DFT results

Formula  Symmetry  Case  Theory  Remark  Result
NaLuPd6O8  Pm-3  r2SCAN structure  r2SCAN  it has a gap, or nearly one, in some functional, so may be no metal  ballistic conductance per unit area across the (001) plane 0.0803 ×10¹⁵ S/m²; ballistic conductance per unit area across the (110) plane 0.0855 ×10¹⁵ S/m²; ballistic conductance per unit area across the (111) plane 0.0861 ×10¹⁵ S/m²
wurtzite GaN with Li on 12.5% of the cation sites and P on 12.5% of the cation sites  -  stress-free, one quasi-random Ga36Li6P6N48 cell, single domain  PBEsol  not checked against measurements  piezoelectric constant e33 0.34 C m⁻²; piezoelectric constant e31 -0.34 C m⁻²; piezoelectric constant e15 -0.24 C m⁻²; piezoelectric stress constant e31,f of a clamped thin film -0.43 C m⁻²
decomposition of chemisorbed or physisorbed CH3CH(CH3)NCCHN to surface-bound CH3C(CH3)NCCHN and H on Al/Co-terminated CoAl(110)  -  -  harmonic transition-state theory on rev-vdW-DF2  this method missed its lab check on barriers  log10(k_1/s⁻¹), forward step, T = 200 °C 6.1; log10(k_1/s⁻¹), forward step, T = 300 °C 7.3; log10(k_1/s⁻¹), forward step, T = 400 °C 8.1; log10(k_rev/s⁻¹) at 300 °C, per site at unit coverages 0.4
reaction SiF2BrI(g) + e⁻ → SiFBrI⁺(g) + F(g) + 2e⁻  -  -  r²SCAN-D4//ωB97X-D3(BJ)  not checked against measurements  thermochemical onset at 0 K 14.20 eV
the reaction CH2NC(CH3)NC* + O* → CHNC(CH3)NC* + OH* on Ni(111)  -  -  RPBE//rev-vdW-DF2  not checked against measurements  reaction energy at infinite separation of the adsorbed species 0.12 eV
LaRh3Si2  Imma  r2SCAN cell and atomic positions, with b > a > c  LAK + Boltzmann transport with a constant mean free path  not checked against measurements  transverse orbital magnetoresistance ratio averaged over three axes for field times mean free path of 100 T nm 1.6 %; transverse orbital magnetoresistance ratio averaged over three axes for field times mean free path of 1000 T nm 70 %; relative resistivity change from orbital motion in a longitudinal magnetic field, averaged over three axes at Bℓ = 100 T nm 0.52 %; relative resistivity change from orbital motion in a longitudinal magnetic field, averaged over three axes at Bℓ = 1000 T nm 11 %
amorphous In-Ga-Zn oxide (In:Ga:Zn = 2:1:2)  -  O atom (bonded to 3 In; 2.83 Å from the defect) at interstitial H (charge -1; as a hydroxyl; nearest metals In at 2.6 Å, Zn at 2.7 Å, In at 2.7 Å, In at 2.7 Å and In at 2.8 Å)  LAK on r²SCAN geometries  such values missed their lab check; a learned potential made the glass; it may ionize in a larger cell; metals trap two of the electrons, and in HSE06 such forms are almost never as stable as charge +1; includes a lasting rearrangement of the glass  ¹⁷O quadrupolar coupling constant C_Q 4.09 MHz
the reaction Ir(cyclo[CCHCHCHCH])* → Ir* + cyclo[CCHCHCHCH]* on Ir(211)  -  -  RPBE//rev-vdW-DF2  -  activation energy from the adsorbed reactant 1.32 eV
a-Si3N4 surface bearing 4.3 NH2 groups and 4.3 NH groups per nm²  -  HfCl4 adsorbed on a full inhibitor layer of dichlorodimethylsilane (bound by SiMe2Cl2 + H* → SiC2H6Cl* + HCl; 2.6 per nm²), 1.16 nm² supercell  transition-state theory on HSE06-D3(BJ)//r²SCAN+rVV10  not checked against measurements; one patch of a glass that a learned potential made; the slab has a lower form; with estimated vibrations  E_a(molecular desorption, 250 °C) in the Arrhenius rate law 0.76 eV; decadic logarithm of the molecular desorption rate constant in s⁻¹ at 150 °C 10.4; decadic logarithm of the molecular desorption rate constant in s⁻¹ at 250 °C 12.2
amorphous form of In2O3  -  O atom (bonded to 4 In; 3.26 Å from the defect) at an O vacancy holding one H (charge +1; as H on metal; the missing O was bonded to 4 In; nearest metals In at 1.9 Å, In at 2.2 Å, In at 2.3 Å, In at 2.5 Å and In at 3.7 Å)  r2SCAN  not checked against measurements; a learned potential made the glass; without the cell's charged background, about 0.2 eV higher per unit of positive charge; with the core hole its sign may differ  ΔE_B(O 1s, initial state) with respect to the pristine-film O average 0.05 eV; initial-state O 1s core-level binding energy shift relative to the same atom in the defect-free structure -0.05 eV
hydrolytic cleavage of the Si–Cl bond in SiCl(OH)2-Cl in liquid water  -  3 additional explicit water molecules, pure water, associative mechanism  DLPNO-CCSD(T)/CBS//B3LYP-D4 plus ωB97M-V/SMD solvation  this method missed its lab check  ΔG of the reactant complex vs. separated reactants (25 °C) 7.8 kJ/mol; first transition-state free energy referenced to the reactants at infinite separation (silicon–oxygen bond formation, 25 °C) 38.4 kJ/mol; Gibbs free energy change for forming the intermediate adduct from the separated reactants at 25 °C 22.8 kJ/mol; G(product complex) − G(separated reactants) at 25 °C -20.5 kJ/mol
gaseous CoCl2(NCMe)  -  name: (acetonitrile)dichlorocobalt  binary-encounter-Bethe (BEB) theory on Hartree-Fock orbitals with an ωB97M-V threshold  not checked against measurements; Hartree-Fock's electronic state may differ from DFT's  total electron-impact ionization cross section Q_ion(70 eV) 14.7 Å²; total electron-impact ionization cross section Q_ion(100 eV) 14.5 Å²; total electron-impact ionization cross section Q_ion(200 eV) 11.9 Å²; total electron-impact ionization cross section Q_ion(500 eV) 7.23 Å²; total electron-impact ionization cross section Q_ion(1000 eV) 4.47 Å²
amorphous InGaZnO4  -  Zn atom (bonded to 4 O at 1.93 to 2.09 Å), defect-free, quenched sample 7  r²SCAN with semicore states  such values missed their lab check; a learned potential made the glass  ⁶⁷Zn quadrupole coupling C_Q (eQV_zz/h) 17.8 MHz
one Zn interstitial in organosilicate glass (SiCOH) with one CH3 per Si  -  charge state +1, averaged over the lowest-energy site in each cell  r2SCAN  this method missed its lab check; the glass is a bond-switching model  NN distance around Zn 2.14 Å
H⁺ elimination from AsH2(NCO)⁺ in vacuum to yield AsH(NCO)  -  -  ωB97M-V//ωB97X-D3(BJ)  not checked against measurements  dissociation energy at 0 K 6.76 eV
the reaction Ti(C6H6)(NH3)* → Ti(C6H6)(NH2)* + H* on N/Ti-terminated TiN(100)  -  -  harmonic transition-state theory on optB88-vdW//rev-vdW-DF2  the same calculation in rev-vdW-DF2 missed its lab check on barriers  log10(k_1/s⁻¹), forward step, T = 200 °C 9.4; log10(k_1/s⁻¹), forward step, T = 300 °C 10.0; log10(k_1/s⁻¹), forward step, T = 400 °C 10.3; log10(k_rev/s⁻¹) at 300 °C, per site at unit coverages 3.2
C  Fd-3m  sheared along [11-2] on the (111) plane with hydrostatic pressure held at 8 GPa, remaining stresses relaxed, stress and strain referenced to the hydrostatically compressed crystal  r2SCAN  -  Cauchy shear stress at 1.4% shear strain 7.44 GPa; Cauchy shear stress at 3.5% shear strain 18.3 GPa; Cauchy shear stress at 7% shear strain 35.2 GPa; Cauchy shear stress at 10.5% shear strain 50.5 GPa; Cauchy shear stress at 14% shear strain 64.2 GPa; Cauchy shear stress at 17.5% shear strain 76.1 GPa
an O vacancy near the interface of Al2O3 on As-terminated In0.5Ga0.5As(001)  -  1.0 Å into the amorphous Al2O3 from interface 1, the upper As-terminated (001) face of In0.5Ga0.5As against Al2O3, total charge 0, reaction: the O vacancy + H2 → 2 H on its cations  r²SCAN+rVV10  one path at one site in one model; not checked against measurements  forward reaction barrier 0.52 eV
amorphous SiO2 with 4.1 OH per nm²  -  O atom (in C3H9O3Si; bonded to C and Si; one of 2 alike) of the adsorbed product of the step O-H* + SiPh(OMe)3 → O-Si(OMe)3* + C6H6, coverage 0.69 per nm²  r²SCAN on r²SCAN+rVV10 geometries  one small patch, and a learned potential made the glass; the surface is metastable, as it has a lower form; the product may have lower forms  Bader charge on O in the ground state -1.39 e; final-state partial charge on O from Bader analysis, including the charge of the core hole -0.77 e; core-hole-induced increase in the adsorbate's Bader electron count (overestimates CT) 0.08; range of initial-state O 1s core-level shifts among like atoms (max − min) 0.08 eV
Mo(C6H6)(CO)3 adsorbate on Mo(110)  -  -  RPBE//rev-vdW-DF2  the same calculation in rev-vdW-DF2 missed its lab check  E_ad (negative = bound) -2.67 eV; formation energy referenced to solid Mo and gas-phase CH4, H2O and H2 10.60 eV
Ti in place of one N atom in the top plane of the N-terminated ε-TaN(10-11) surface  -  Ti relaxes off the site  RPBE on rescaled rev-vdW-DF2 geometries  the same calculation in rev-vdW-DF2 missed its lab check on pure metals; magnetic, but relaxed without spin  substitution energy (Ti taken from solid Ti, N returned to gaseous NH3 minus 3/2 H2) 2.36 eV
unsupported 4-cation-layer HfO2 (111) slab cleaved from the centrosymmetric orthorhombic Pbcn phase  -  indices in the a, b, c = 4.9, 5.7, 5.2 Å setting, adsorbate-free  LDA on r²SCAN+rVV10 geometries  not checked against measurements  bulk energy of the parent phase with respect to monoclinic P21/c bulk 184.9 meV per cation
clean Cu(111) single-crystal surface  -  ordered monolayer of the thiol C11H22S (R-SH → RS* + ½ H2, R = undec-10-enyl), areal density 3.64 nm⁻², 1-molecule supercell  rev-vdW-DF2  this kind of calculation missed its lab check; without the metal adatoms that real thiolates bind  monolayer height, measured from the uncoated surface's highest atom to the molecules' highest atom with H omitted 10.7 Å
surface reaction Ru(CH2CHCHCH2)* + O* ⟶ Ru(CH2CHCCH2)* + OH* on the Ru(10-15) slab  -  -  optB88-vdW//rev-vdW-DF2  the same calculation in rev-vdW-DF2 missed its lab check  E_act vs. separately adsorbed reactants 2.10 eV